First-principles data

Crystal; Space group; Functional; Average volume per atom [Å³ per atom]
Ba2UMnS6; Fm-3m; SevenNet-l3i5 (machine-learned potential); 24